DFT-PBEsol gives In4Sn2TeS (I-4) (on the lattice of Ga4Sn2TeS) (remark: without LO-TO splitting) a highest optical phonon frequency at Γ of 316 cm-1.
DFT-HSE06 gives NiPtF6 (R-3) (remark: without LO-TO splitting) a highest optical phonon frequency at Γ of 641 cm-1.
DFT-r2SCAN gives LaSeO3F (P-1) (-3% uniaxial strain along [001]) (remark: without LO-TO splitting) a highest optical phonon frequency at Γ of 838 cm-1.
PET-MAD-S 1.6 (machine-learned potential) predicts that Hg3ZnSe2Te2 (R3m) (remark: without LO-TO splitting) has a highest optical phonon frequency at Γ of 188 cm-1.
DFT-PBEsol predicts that PtCuAl2 (P-6m2) (remark: without LO-TO splitting) has a highest optical phonon frequency at Γ of 342 cm-1.
PET-OMAD-S (machine-learned potential) gives InB3P4 (R3m) (at 10 GPa) (remark: without LO-TO splitting) a highest optical phonon frequency at Γ of 835 cm-1.
PET-OMat-S (machine-learned potential) predicts that TiRuV2N4 (P3m1) (remark: without LO-TO splitting) has a highest optical phonon frequency at Γ of 629 cm-1.
DFT-PBEsol predicts that LiO8 (Cm) (at 1.5 GPa) (remark: without LO-TO splitting) has a highest optical phonon frequency at Γ of 1514 cm-1.